First-principles data

Experimentally, V2O3 (R-3c) has a Curie-Weiss temperature of -600 K (powder, metallic state, below 400 K). We ran r²SCAN+U fit to orders on V$_2$O$_3$ [Ibca, no. 73] (transition: Néel) and found that its Weiss temperature θ from a fit to spin-configuration energies is 24 K.